Calculated properties

According to DFT-LDA, a Si_In center in NbInO4 [P2/c] (1 in 4) (remark: doubtful: it includes the strain energy of another functional's geometry) has a substitution energy of -0.61 eV.